Simulation summary

Calculations on the (100) face of CaAu<sub>2</sub>GaGe [P4/nmm] (t<sub>film</sub> = 6.4 Å) with r²SCAN yield a work function of 4.00 eV.

Calculations on Au incorporated on the Pt sublattice (AuPt) (next to 6 Te) in mitrofanovite Pt<sub>3</sub>Te<sub>4</sub> (1 of 12 replaced) with r²SCAN+D3(BJ)-ATM yield a substitution energy of 1.43 eV.

With PET-OMat-S (machine-learned potential), we obtain for the (110) face of Ca<sub>2</sub>AuGa [P4/mmm] (t<sub>film</sub> = 5.0 Å) a surface energy of 0.55 J/m².

Calculations on Y<sub>3</sub>C [Immm] with HSE yield a bulk modulus of 58 GPa.

Calculations on the (101) surface of La3Cu2 [I4/mmm] (10.7 Å film) with GGA-PBEsol yield a surface energy of 1.10 J/m².

Calculations on a neutral Ag interstitial in Ca2Ag3AlSn4 [P-4m2] (30-atom cell) with r²SCAN+rVV10 yield a density of states within about 0.4 eV of the Fermi level of 0.201 states/eV per atom.

With r²SCAN, we obtain for 12R-Ba<sub>4</sub>ZrRu<sub>3</sub>O<sub>12</sub> a volume of 14.0 Å³ per atom.

Calculations on SnZrO<sub>3</sub> [R-3] with HSE yield a computed smallest direct gap of 3.788 eV and a hole mass (harmonic mean over directions) of 0.532 m_e.